According to r2SCAN, Fr2H6KRb3 (Cm, No. 8) has an avg. distance from K to its 6 NNs of 2.940 Å and an avg. distance from Rb to its 6 NNs of 3.016 Å.

According to r2SCAN, Fr2H6K3Rb (Cm, No. 8) has an avg. distance from K to its 6 NNs of 2.906 Å and an avg. distance from Rb to its 6 NNs of 2.982 Å.

At the r2SCAN level, Cl6Cu3KRb2 (C2/m, No. 12) shows an avg. distance from K to its 6 NNs of 3.141 Å and an avg. distance from Rb to its 6 NNs of 3.295 Å.

According to r2SCAN, RbCsK3F5 (Cm) has an avg. distance from K to its 6 NNs of 2.710 Å and an avg. distance from Cs to its 6 NNs of 2.912 Å.